Q: What does the RPA on a reaction (on r2SCAN's orbitals, with some energies from r2SCAN) give for ScNiSi [Pnma, No. 62] (reaction: uptake_O2) (remark: with the correction of another form of a product)?
A: The energy given off on taking up O2 by the RPA is 10.99 eV per molecule.